Simulation summary

At the r2SCAN+rVV10 level, acetylacetone (enol) adsorbed on GaAs(100)-(2×2), ending in As-S pairs (coverage 0.78 per nm², intact) shows a surface deformation energy of 0.02 eV, an energy cost of distorting the adsorbate from its free geometry to its adsorbed geometry of 0.02 eV, an E$_{int}$ between the deformed adsorbate and surface of -0.88 eV and a nonlocal correlation contribution to the adsorption energy (dispersion) of -0.41 eV.
At the r2SCAN+rVV10 level, OH adsorbed on hydroxylated α-Al2O3(1-102), with 4.1 terminal OH and 4.1 bridging OH per nm² (coverage 0.82 per nm², intact) (remark: a bond of the surface opens) shows a surface deformation energy of 2.23 eV, an energy cost of distorting the adsorbate from its free geometry to its adsorbed geometry of 0.00 eV, an E$_{int}$ between the deformed adsorbate and surface of -4.26 eV, a nonlocal correlation contribution to the adsorption energy (dispersion) of -0.13 eV, a change in vibrational zero-point energy (ZPE) due to adsorption of 0.17 eV and a top harmonic vibrational wavenumber of the adsorbate of 3659 1/cm.
At the r2SCAN+rVV10 level, acetic acid adsorbed on Pt(111), with a quarter layer of O in fcc hollows (2×2) (coverage 0.94 per nm², intact) (remark: at best metastable, as a reacted form is lower in r2SCAN+rVV10) shows a surface deformation energy of 0.08 eV, an energy cost of distorting the adsorbate from its free geometry to its adsorbed geometry of 0.18 eV, an E$_{int}$ between the deformed adsorbate and surface of -1.16 eV and a nonlocal correlation contribution to the adsorption energy (dispersion) of -0.32 eV.
At the r2SCAN+rVV10 level, CF$_2$ adsorbed on a bare GaP(110) slab (coverage 0.80 per nm², intact) (remark: a bond of the surface opens) shows a surface deformation energy of 1.45 eV, an energy cost of distorting the adsorbate from its free geometry to its adsorbed geometry of 0.25 eV, an E$_{int}$ between the deformed adsorbate and surface of -3.10 eV, a nonlocal correlation contribution to the adsorption energy (dispersion) of -0.17 eV, a change in vibrational zero-point energy (ZPE) due to adsorption of 0.08 eV and a top harmonic vibrational wavenumber of the adsorbate of 1048 1/cm.
According to r2SCAN+rVV10, hexafluorobutadiene adsorbed on W(110), with half a layer of O in threefold hollows (2×1) (coverage 0.88 per nm², intact) has a surface deformation energy of 0.36 eV, an energy cost of distorting the adsorbate from its free geometry to its adsorbed geometry of 3.77 eV, an E$_{int}$ between the deformed adsorbate and surface of -5.02 eV and a nonlocal correlation contribution to the adsorption energy (dispersion) of -0.66 eV.
At the r2SCAN+rVV10 level, the Si$_2$Cl$_6$ + bare wurtzite ZnO(10-10) system (coverage 0.75 per nm², intact) (remark: at best metastable, as a reacted form is lower in r2SCAN+rVV10) shows a surface deformation energy of 1.44 eV, an energy cost of distorting the adsorbate from its free geometry to its adsorbed geometry of 3.47 eV, an E$_{int}$ between the deformed adsorbate and surface of -7.16 eV and a nonlocal correlation contribution to the adsorption energy (dispersion) of -0.71 eV.
At the r2SCAN+rVV10 level, EtOH adsorbed on α-quartz SiO2(10-10) with 7.6 vicinal silanols per nm² (coverage 0.76 per nm², intact) shows a surface deformation energy of 0.26 eV, an energy cost of distorting the adsorbate from its free geometry to its adsorbed geometry of 0.02 eV, an E$_{int}$ between the deformed adsorbate and surface of -1.10 eV and a nonlocal correlation contribution to the adsorption energy (dispersion) of -0.20 eV.
At the r2SCAN+rVV10 level, HBr on the hydrogen-terminated diamond (111) surface (one H per top-layer C atom) (coverage 1.14 per nm², intact) shows a surface deformation energy of 0.00 eV, an energy cost of distorting the adsorbate from its free geometry to its adsorbed geometry of 0.00 eV, an E$_{int}$ between the deformed adsorbate and surface of -0.16 eV, a nonlocal correlation contribution to the adsorption energy (dispersion) of -0.11 eV, a change in vibrational zero-point energy (ZPE) due to adsorption of 0.01 eV and a top harmonic vibrational wavenumber of the adsorbate of 2546 1/cm.
According to r2SCAN+rVV10, SiMe3Cl adsorbed on AlN(0001), with OH on three in four of the top Al atoms and H2O on the rest (coverage 1.00 per nm², intact) (remark: the slab has an unscreened polarization field; the surface is metastable, as it has a lower form) has a surface deformation energy of 0.03 eV, an energy cost of distorting the adsorbate from its free geometry to its adsorbed geometry of 0.01 eV, an E$_{int}$ between the deformed adsorbate and surface of -0.49 eV and a nonlocal correlation contribution to the adsorption energy (dispersion) of -0.27 eV.
According to r2SCAN+rVV10, MeOH adsorbed on Ge(110), with one H on each top Ge atom (coverage 0.74 per nm², intact) has a surface deformation energy of 0.01 eV, an energy cost of distorting the adsorbate from its free geometry to its adsorbed geometry of 0.00 eV, an E$_{int}$ between the deformed adsorbate and surface of -0.24 eV, a nonlocal correlation contribution to the adsorption energy (dispersion) of -0.11 eV, a change in vibrational zero-point energy (ZPE) due to adsorption of 0.02 eV and a top harmonic vibrational wavenumber of the adsorbate of 3786 1/cm.
At the r2SCAN+rVV10 level, NH$_2$ on a-Si$_3$N$_4$ with 4.3 F and 4.3 NH per nm² (coverage 0.86 per nm², intact) (remark: one small patch, and a learned potential made the glass; the surface is metastable, as it has a lower form; a bond of the surface opens) shows a surface deformation energy of 3.68 eV, an energy cost of distorting the adsorbate from its free geometry to its adsorbed geometry of 0.06 eV, an E$_{int}$ between the deformed adsorbate and surface of -5.51 eV, a nonlocal correlation contribution to the adsorption energy (dispersion) of -0.13 eV, a change in vibrational zero-point energy (ZPE) due to adsorption of 0.19 eV and a top harmonic vibrational wavenumber of the adsorbate of 3669 1/cm.
At the r2SCAN+rVV10 level, NF$_3$ adsorbed on the clean La$_2$O$_3$(0001) surface of the hexagonal phase (coverage 0.83 per nm², intact) (remark: at best metastable, as a reacted form is lower in r2SCAN+rVV10) shows a surface deformation energy of 0.00 eV, an energy cost of distorting the adsorbate from its free geometry to its adsorbed geometry of 0.00 eV, an E$_{int}$ between the deformed adsorbate and surface of -0.33 eV, a nonlocal correlation contribution to the adsorption energy (dispersion) of -0.16 eV, a change in vibrational zero-point energy (ZPE) due to adsorption of 0.02 eV and a top harmonic vibrational wavenumber of the adsorbate of 1055 1/cm.
According to r2SCAN+rVV10, dicobalt hexacarbonyl tert-butylacetylene adsorbed on bare GaN(10-10) (coverage 0.55 per nm², intact) (remark: at best metastable, as a reacted form is lower in r2SCAN+rVV10) has a surface deformation energy of 2.45 eV, an energy cost of distorting the adsorbate from its free geometry to its adsorbed geometry of 3.27 eV, an E$_{int}$ between the deformed adsorbate and surface of -9.81 eV and a nonlocal correlation contribution to the adsorption energy (dispersion) of -1.06 eV.
According to r2SCAN+rVV10, AsH$_3$ adsorbed on single-layer WSe$_2$ without a substrate (coverage 0.66 per nm², intact) has a surface deformation energy of 0.00 eV, an energy cost of distorting the adsorbate from its free geometry to its adsorbed geometry of 0.00 eV, an E$_{int}$ between the deformed adsorbate and surface of -0.19 eV, a nonlocal correlation contribution to the adsorption energy (dispersion) of -0.13 eV, a change in vibrational zero-point energy (ZPE) due to adsorption of 0.02 eV and a top harmonic vibrational wavenumber of the adsorbate of 2196 1/cm.
According to r2SCAN+rVV10, F$_2$ on Si(111) terminated by one Cl atom per surface Si atom (coverage 0.87 per nm², intact) (remark: at best metastable, as a reacted form is lower in r2SCAN+rVV10) has a surface deformation energy of 0.00 eV, an energy cost of distorting the adsorbate from its free geometry to its adsorbed geometry of 0.00 eV, an E$_{int}$ between the deformed adsorbate and surface of -0.10 eV, a nonlocal correlation contribution to the adsorption energy (dispersion) of -0.06 eV, a change in vibrational zero-point energy (ZPE) due to adsorption of 0.01 eV and a top harmonic vibrational wavenumber of the adsorbate of 962 1/cm.
At the r2SCAN+rVV10 level, Si2H6 adsorbed on hydroxylated bixbyite In2O3(111), with 3.4 bridging OH per nm² (coverage 0.56 per nm², intact) (remark: at best metastable, as a reacted form is lower in r2SCAN+rVV10; a bond of the surface opens) shows a surface deformation energy of 0.71 eV, an energy cost of distorting the adsorbate from its free geometry to its adsorbed geometry of 0.85 eV, an E$_{int}$ between the deformed adsorbate and surface of -2.35 eV and a nonlocal correlation contribution to the adsorption energy (dispersion) of -0.34 eV.